Relaxed structures from a DFT study of these cases:
- solid Fe(C12H20P)2 (C12H20P has SMILES CCc1[p-]c(CC)c(CC)c1CC); molecular crystal
- gaseous Fe(C12H20P)2 (C12H20P has SMILES CCc1[p-]c(CC)c(CC)c1CC)

They can include metastable forms, forms that only their symmetry keeps from distorting, and reference structures, such as a clean host or a free molecule. Many lattices were held, and may come from another functional.

The crystal (Fe(C12H20P)2), relaxed in rev-vdW-DF2 with the lattice free:
{"group": "C2/c", "cell": {"a": 16.569, "b": 8.894, "c": 31.735, "beta": 101.42}, "sites": [["C", "8f", 0.0108, 0.1285, 0.5546], ["C", "8f", 0.0282, 0.2206, 0.4863], ["C", "8f", 0.0354, 0.0765, 0.6006], ["C", "8f", 0.0461, 0.2056, 0.6333], ["C", "8f", 0.0579, 0.4498, 0.4451], ["C", "8f", 0.0679, 0.3453, 0.1625], ["C", "8f", 0.0685, 0.178, 0.5287], ["C", "8f", 0.0708, 0.2801, 0.4519], ["C", "8f", 0.0726, 0.1345, 0.9686], ["C", "8f", 0.0833, 0.3101, 0.2098], ["C", "8f", 0.094, 0.4136, 0.7363], ["C", "8f", 0.0956, 0.4192, 0.2437], ["C", "8f", 0.1114, 0.1887, 0.2831], ["C", "8f", 0.1115, 0.3493, 0.2855], ["C", "8f", 0.118, 0.0794, 0.8122], ["C", "8f", 0.1268, 0.0885, 0.3223], ["C", "8f", 0.1309, 0.4337, 0.3274], ["C", "8f", 0.1466, 0.3363, 0.1439], ["C", "8f", 0.1473, 0.0916, 0.9511], ["C", "8f", 0.1601, 0.1865, 0.5449], ["C", "8f", 0.1777, 0.3504, 0.7311], ["C", "8f", 0.1866, 0.2256, 0.9322], ["C", "8f", 0.1883, 0.3449, 0.5606], ["C", "8f", 0.2242, 0.451, 0.3437], ["Fe", "4a", 0, 0, 0], ["Fe", "4e", 0, 0.2757, 0.25], ["H", "8f", 0.0082, 0.477, 0.0646], ["H", "8f", 0.01, 0.2749, 0.8706], ["H", "8f", 0.0118, 0.0014, 0.3921], ["H", "8f", 0.0228, 0.2642, 0.145], ["H", "8f", 0.0396, 0.4575, 0.1561], ["H", "8f", 0.0469, 0.2219, 0.4213], ["H", "8f", 0.0474, 0.3866, 0.7074], ["H", "8f", 0.0554, 0.1052, 0.7943], ["H", "8f", 0.0594, 0.1603, 0.6662], ["H", "8f", 0.0742, 0.3554, 0.7632], ["H", "8f", 0.0816, 0.4867, 0.9748], ["H", "8f", 0.0851, 0.1203, 0.3441], ["H", "8f", 0.0894, 0.491, 0.4199], ["H", "8f", 0.0929, 0.0106, 0.6047], ["H", "8f", 0.0973, 0.2801, 0.6296], ["H", "8f", 0.1018, 0.4541, 0.8238], ["H", "8f", 0.1044, 0.3741, 0.352], ["H", "8f", 0.1296, 0.1466, 0.8419], ["H", "8f", 0.1317, 0.0034, 0.9263], ["H", "8f", 0.1332, 0.3583, 0.109], ["H", "8f", 0.1374, 0.255, 0.4601], ["H", "8f", 0.1427, 0.2781, 0.9057], ["H", "8f", 0.1546, 0.3855, 0.5849], ["H", "8f", 0.1623, 0.1155, 0.7925], ["H", "8f", 0.174, 0.2283, 0.7249], ["H", "8f", 0.1742, 0.2235, 0.149], ["H", "8f", 0.1775, 0.4267, 0.5339], ["H", "8f", 0.1784, 0.1047, 0.5711], ["H", "8f", 0.1899, 0.1104, 0.3407], ["H", "8f", 0.1927, 0.1524, 0.5193], ["H", "8f", 0.1931, 0.418, 0.1594], ["H", "8f", 0.1938, 0.0418, 0.9771], ["H", "8f", 0.1992, 0.4041, 0.704], ["H", "8f", 0.2061, 0.3127, 0.9569], ["H", "8f", 0.2254, 0.3695, 0.7601], ["H", "8f", 0.237, 0.4827, 0.8737], ["H", "8f", 0.2412, 0.1901, 0.9199], ["H", "8f", 0.2454, 0.154, 0.425], ["H", "8f", 0.2458, 0.1594, 0.6498], ["H", "8f", 0.2466, 0.0082, 0.1802], ["P", "8f", 0.0814, 0.2045, 0.0222], ["P", "8f", 0.0941, 0.1204, 0.2289]]}

A free molecule (24 C, 1 Fe, 40 H and 2 P atoms), relaxed in rev-vdW-DF2:
67
pbc="F F F"
H 3.072 -1.043 -3.436
H 2.762 -2.771 -3.749
H 3.638 -2.264 -2.28
H 3.802 2.461 1.661
H 3.704 3.051 -0.011
H 3.255 4.125 1.341
H -3.072 1.043 3.436
H -2.762 2.771 3.749
H -3.638 2.264 2.28
H -3.802 -2.461 -1.661
H -3.704 -3.051 0.011
H -3.255 -4.125 -1.341
H 3.296 -3.423 -0.4
H 3.096 -4.241 1.167
H 3.876 -2.641 1.082
H 3.632 -1.288 2.81
H 3.359 -0.204 4.192
H 3.995 0.443 2.659
H -3.296 3.423 0.4
H -3.096 4.241 -1.167
H -3.876 2.641 -1.082
H -3.632 1.288 -2.81
H -3.359 0.204 -4.192
H -3.995 -0.443 -2.659
H 0.696 -1.605 -2.932
H 1.189 -2.88 -1.814
H 1.283 2.663 1.867
H 1.202 3.279 0.215
H -0.696 1.605 2.932
H -1.189 2.88 1.814
H -1.283 -2.663 -1.867
H -1.202 -3.279 -0.215
H 0.931 -3.215 0.348
H 1.424 -2.579 1.911
H 1.182 -0.788 3.042
H 1.508 0.941 3.026
H -0.931 3.215 -0.348
H -1.424 2.579 -1.911
H -1.182 0.788 -3.042
H -1.508 -0.941 -3.026
P 1.57 0.879 -1.422
P -1.57 -0.879 1.422
C 2.815 -2.003 -2.962
C 3.215 3.088 0.974
C -2.815 2.003 2.962
C -3.215 -3.088 -0.974
C 3.069 -3.262 0.664
C 3.292 -0.282 3.096
C -3.069 3.262 -0.664
C -3.292 0.282 -3.096
C 1.48 -1.891 -2.21
C 1.763 2.596 0.876
C -1.48 1.891 2.21
C -1.763 -2.596 -0.876
C 1.696 -2.595 0.844
C 1.854 -0.023 2.619
C -1.696 2.595 -0.844
C -1.854 0.023 -2.619
C 1.54 -0.879 -1.096
C 1.673 1.195 0.334
C -1.54 0.879 1.096
C -1.673 -1.195 -0.334
C 1.648 -1.191 0.297
C 1.724 -0.003 1.118
C -1.648 1.191 -0.297
C -1.724 0.003 -1.118
Fe 0 0 0

A free molecule (24 C, 1 Fe, 40 H and 2 P atoms), relaxed in rev-vdW-DF2:
67
pbc="F F F"
H 2.651 2.552 3.025
H 2.968 3.626 1.646
H 4.268 2.581 2.279
H -1.144 3.951 -2.423
H -1.388 2.307 -3.042
H -2.767 3.439 -2.941
H 4.537 0.714 -2.653
H 3.059 0.539 -3.626
H 3.042 1.573 -2.185
H -2.763 -2.813 -2.672
H -2.207 -1.84 -4.051
H -3.89 -1.693 -3.476
H 0.832 1.812 4.044
H 0.461 0.28 4.876
H -0.837 1.212 4.096
H -2.425 2.313 3.072
H -3.994 1.539 2.734
H -3.336 2.759 1.618
H 2.9 -4.107 0.724
H 1.612 -4.222 -0.502
H 3.096 -3.322 -0.86
H -0.49 -4.324 0.096
H -2.195 -4.346 0.6
H -1.766 -4.002 -1.094
H 3.368 1.62 0.172
H 3.014 0.541 1.523
H -2.602 3.458 -0.45
H -2.933 1.837 -1.053
H 3.503 -0.498 -0.75
H 3.443 -1.485 -2.206
H -3.078 -0.691 -1.32
H -2.564 0.265 -2.712
H 1.477 -0.276 2.696
H -0.218 -0.749 2.675
H -2.192 -0.065 2.14
H -3.028 0.458 0.678
H 2.531 -1.624 0.892
H 1.087 -2.527 1.35
H -1.047 -2.219 1.322
H -2.41 -1.912 0.251
P 0.726 2.609 -0.618
P 0.342 -0.105 -2.755
C 3.189 2.634 2.069
C -1.847 3.104 -2.437
C 3.441 0.633 -2.597
C -2.845 -1.828 -3.154
C 0.214 0.903 4.002
C -3.069 1.917 2.273
C 2.371 -3.554 -0.068
C -1.465 -3.838 -0.049
C 2.766 1.527 1.091
C -2.154 2.619 -1.018
C 3.029 -0.568 -1.744
C -2.414 -0.701 -2.203
C 0.452 0.127 2.697
C -2.358 0.805 1.484
C 1.732 -2.273 0.494
C -1.395 -2.338 0.282
C 1.304 1.603 0.74
C -0.958 2.118 -0.249
C 1.54 -0.752 -1.59
C -0.973 -0.827 -1.785
C 0.245 0.968 1.464
C -1.049 1.265 0.899
C 0.937 -1.527 -0.546
C -0.501 -1.569 -0.655
Fe 0.165 0.387 -0.522

A free molecule (24 C, 1 Fe, 40 H and 2 P atoms), relaxed in rev-vdW-DF2:
67
pbc="F F F"
H 0.009 -3.392 3.381
H -0.998 -4.64 2.6
H -1.741 -3.139 3.205
H 1.136 2.204 4.182
H 2.593 1.294 3.739
H 2.597 3.075 3.646
H 0.009 3.633 -3.03
H 1.444 4.575 -2.545
H 1.632 3.037 -3.428
H -1.183 -2.397 -4.001
H -2.366 -1.072 -4.023
H -2.898 -2.736 -3.661
H -3.148 -1.358 3.376
H -4.647 -0.934 2.512
H -3.573 0.346 3.12
H -2.206 1.957 3.81
H -2.484 3.589 3.15
H -0.839 3.059 3.566
H 3.382 1.756 -2.873
H 4.703 0.612 -2.546
H 3.295 0.105 -3.513
H 2.685 -2.027 -3.362
H 2.187 -3.724 -3.183
H 1.087 -2.543 -3.937
H 0.265 -3.368 0.869
H -1.469 -3.082 0.687
H 0.974 3.019 1.752
H 2.392 2.041 1.368
H 0.454 3.347 -0.593
H 2.103 2.806 -0.913
H -1.587 -2.702 -1.519
H -2.787 -1.407 -1.556
H -2.976 -1.644 0.836
H -3.283 0.079 0.64
H -2.602 2.01 1.253
H -1.141 2.972 1.092
H 3.194 0.915 -0.532
H 3.266 -0.754 -1.072
H 2.012 -2.485 -0.986
H 0.46 -3.119 -1.522
P 1.292 -0.765 1.733
P -1.157 1.022 -1.697
C -0.85 -3.555 2.712
C 1.985 2.175 3.483
C 1.042 3.556 -2.658
C -2.088 -2.006 -3.512
C -3.593 -0.652 2.659
C -1.797 2.729 3.14
C 3.611 0.705 -2.646
C 1.832 -2.683 -3.139
C -0.606 -2.89 1.349
C 1.506 2.092 2.025
C 1.078 2.799 -1.321
C -1.845 -1.751 -2.016
C -2.836 -0.665 1.321
C -1.617 2.193 1.711
C 2.905 0.246 -1.36
C 1.233 -2.371 -1.758
C -0.353 -1.411 1.476
C 0.625 0.893 1.788
C 0.578 1.385 -1.46
C -0.773 -0.721 -1.782
C -1.363 -0.393 1.476
C -0.8 0.927 1.656
C 1.404 0.216 -1.492
C 0.631 -0.993 -1.675
Fe 0.006 0.011 0.002
